Computed values

Calculations on the exit-channel complex of the protolysis PtF6(g) + CH3CH2OH(g) → Pt(CH3CH2O)F5(g) + HF(g) (triplet spin state) with ωB97X-D3(BJ) yield a r(H–F) for the bond made in the reaction of 0.94 Å and a MBO(H–F) for the bond formed during the reaction of 0.92.
With ωB97X-D3(BJ), we obtain for the reactant-side complex (gas-phase protolysis, W(OH)3F3 + H2O → W(OH)4F2 + HF) (2S+1 = 1) a r(H–F) for the bond made in the reaction of 3.85 Å and a MBO(H–F) for the bond formed during the reaction of 0.00.
With ωB97X-D3(BJ), we obtain for the reactant-side complex (gas-phase protolysis, Nb(NH2)2F3 + NH3 → Nb(NH2)3F2 + HF) (2S+1 = 1) a r(H–F) for the bond made in the reaction of 2.46 Å and a MBO(H–F) for the bond formed during the reaction of 0.00.
Calculations on the reactant-side complex (gas-phase protolysis, Ga(NH2)F2 + NH3 → Ga(NH2)2F + HF) (2S+1 = 1) with ωB97X-D3(BJ) yield a r(H–F) for the bond made in the reaction of 2.69 Å and a MBO(H–F) for the bond formed during the reaction of 0.00.
Calculations on the WO(OH)2F2 + H2O → WO(OH)3F + HF TS (protolysis, gas phase) (on the singlet potential energy surface) with ωB97X-D3(BJ) yield a d(H–F) of the forming bond of 1.14 Å and a Mayer bond order between the bond-forming H and F atoms of 0.51.